ScGa2 (001) surface (space group Imma), outermost layer Sc, subsurface 2 Ga by r²SCAN => surface energy 1.19 J/m²
Ca2B6O11 (space group P21/c) by r²SCAN with HSE06 band edges (remark: only lower bounds) => p type limit above valence band 1.10 eV, n type limit below conduction band 2.13 eV
MnMoSe4 (space group Cm) by HSE06 => theoretical layer band gap 0.25 eV
(Ca0.75Sr0.25)2N (space group R-3m), random solid solution by r²SCAN+rVV10 => volume 25.1 Å³ per atom
ZnSnAsP (space group I212121), As vacancy defect (Vac_{As}), in the growth limit that most favours this defect by r²SCAN with HSE06 band edges (remark: further charges may be stable) => formation energy with Fermi level in mid gap 1.23 eV
Y3ZrO6 (01-12) surface (space group R-3), outermost layer O (out of YO2), subsurface Y, O, Y (out of YO) and 2 O and, on the other side, outermost layer O (out of YO), subsurface YO (out of YO2) and YO2 by r²SCAN => mean tensile surface stress averaged over directions 1.0 N/m
CdGeN2 (space group I-42d), Er on Cd's site, in equilibrium with the phases into which the crystal would decompose by r²SCAN with HSE06 band edges => formation energy with Fermi level in mid gap -0.61 eV
NdHO (space group P4/nmm), neutral Nd vacancy defect (Vac_{Nd}), 4e (0, 0, 0.5), Nd-rich environment by r²SCAN => unrelaxed formation energy 13.33 eV, change of net moment without 4f moments 1 μB
AlZr3N2 (10-11) surface (space group P63/mmc), outermost layer Al (out of AlN), subsurface Zr, Zr, N (out of AlN), Zr, N, AlN and Zr by r²SCAN => work function 3.44 eV
YAB (YAl3(BO3)4) (space group R32), Be substituting for B (Be_{B}), 9e site (0.56, 0, 0.5) by HSE06 (remark: further charges may be stable) => transition level above valence band (0/-1) 0.92 eV, transition level below conduction band (0/-1) 6.44 eV
ordered Cd0.75Zn0.25O (space group Pmn21), Li substituting for Zn (Li_{Zn}), in the growth limit that most favours this defect by r²SCAN with HSE06 band edges => formation energy with Fermi level in mid gap 1.56 eV
baddeleyite-type HfO2, Ti-N pair (Ti_{Hf}–N_{i}) by r²SCAN (remark: Ti_Hf–N_i(-3) can rearrange into a lower defect; Ti_Hf–N_i can rearrange into a lower defect) => metastable transition level above valence band (-2/-3) 2.16 eV
TiRuSi (100) surface (space group Pnma), outermost layer Ti, subsurface Ru by r²SCAN => tensile surface stress averaged over directions -0.9 N/m
Rh5Ga2As (space group Pbam), (010) surface, ending in half a plane of RhAs over Rh by r²SCAN => surface energy 1.86 J/m²
LiSrSeBr (space group R-3m) by HSE06 => theoretical layer band gap 4.39 eV
Mg3Te2Se (010) surface (space group Cc), outermost layer Mg, subsurface Te, from the bulk band edges by r²SCAN+rVV10 => electron affinity 3.26 eV